DFT results

mono-H-terminated Si(100)-(2×1) (one H bonded to each dimer atom), etch step (*Si)2(*SiH)SiH + HF(g) + H2O(g) → (*Si)(*SiH)SiHF + *SiH + H2O(g) (HF breaking the Si-Si back bond, with H2O as the proton's relay), lateral cell area of 1.18 nm² / transition-state theory on HSE06-D3(BJ)//r2SCAN+rVV10 (remark: r2SCAN+rVV10 missed its lab check on barriers) / log10 of the rate coefficient in s⁻¹ for crossing the activation barrier from the adsorbed state, 25 °C: -13.8 / log10 of the rate coefficient in s⁻¹ for crossing the activation barrier from the adsorbed state, 250 °C: -3.2 / log10 of the rate coefficient in s⁻¹ for crossing the activation barrier from the adsorbed state, 600 °C: 2.3
low-quartz SiO₂ (0001) surface covered with geminal silanols at 9.7 OH groups per nm², etch step (*O)2SiF2 + H2O(g) + H2O(g) → (*O)SiF2(OH) + *OH + H2O(g) (H2O breaking the Si-O back bond, with a second H2O as the proton's relay), periodic slab with a lateral area of 1.44 nm² / transition-state theory on HSE06-D3(BJ)//r2SCAN+rVV10 with a CCSD(T) cluster correction (remark: r2SCAN+rVV10 missed its lab check on barriers) / log₁₀[k(25 °C)/s⁻¹] for reaction from the adsorbed complex: -17.3 / log₁₀[k(250 °C)/s⁻¹] for reaction from the adsorbed complex: -5.8 / log₁₀[k(600 °C)/s⁻¹] for reaction from the adsorbed complex: 0.3
otherwise H-passivated Si(001)-2×1 surface, reaction SnH3* + H* → SnH2* + H2(g) (elimination from an adsorbed fragment; the group's H leaves with the other site's H) at neighbouring atoms of two dimers in one row (Ge-SnH3 and Ge-H), 2.36 nm² slab cell / transition-state theory on HSE06-D3(BJ)//r2SCAN+rVV10 (remark: not checked against measurements; a spin crossing wasn't calculated) / base-10 logarithm of the barrier-crossing rate constant in s⁻¹ at 400 °C: 0.5 / base-10 logarithm of the barrier-crossing rate constant in s⁻¹ at 600 °C: 3.7 / base-10 logarithm of the barrier-crossing rate constant in s⁻¹ at 800 °C: 5.6 / base-10 logarithm of the barrier-crossing rate constant in s⁻¹ at 1000 °C: 7.0